Calculated properties

| compound | system | functional | remark | charge state with minimum formation energy at the GaN VBM [e] | stable charge state for the Fermi level at the GaN conduction band minimum [e] |
|---|---|---|---|---|---|
| nitrogen vacancy near the interface of (1-100)-oriented GaN with Si3N4 | 1.3 Å into the amorphous Si3N4 from interface 2, at a site bonded to 3 Si | TASK | one site in one model; shallow levels aren't counted; the defect moves or rebonds away from this site | 3 | 1 |
| Ga dangling bond with three N back-bonds and added NH2 near the SiO2 interface on the polar faces of GaN | 0.6 Å into the GaN from interface 1, the Ga face, (0001), of GaN against SiO2 | HISS | one site in one model; shallow levels aren't counted; a lower structure may be missing; the passivant also bonds to other atoms; its depth differs with its charge | 2 | 0.00 |
| F on N's site with added H near the interface of Al2O3 on GaN(0001) | 0.4 Å into the GaN from interface 1, the Ga face, (0001), of GaN against Al2O3 | TASK | one site in one model; shallow levels aren't counted; includes a wider rearrangement of the stack | 3 | -1 |